Fe$_3$Al$_2$ in Fdd2
functional: OFR2
magnetic moment: 1.28 μB/atom

Ag$_2$NiGeSe$_4$ in I$\bar{4}$, (110)-layered antiferromagnetic order
functional: DFT-PBEsol
remark: doubtful
magnetic moment: 0.04 μB/atom

Mg$_4$NiSTe$_4$ in I$\bar{4}$
functional: LAK
magnetic moment: 0.20 μB/atom

UCu$_2$P$_2$ in P$\bar{3}$m1, (10$\bar{1}$0)-plane biaxial strain: +1.5%
functional: PBEsol+SOC
magnetic moment: 0.35 μB/atom

RbCrTeO6 in P312, at 5 GPa
functional: LAK
magnetic moment: 0.11 μB/atom

CoO in P42/mmc
functional: DFT-r2SCAN
remark: doubtful
magnetic moment: 0.15 μB/atom

Ru$_2$FeAl in Fm$\bar{3}$m
functional: DFT-r2SCAN
remark: not the ground state
magnetic moment: 0.80 μB/atom

RuCo$_3$Ge$_3$Si in R3
functional: DFT-PBEsol
magnetic moment: 0.11 μB/atom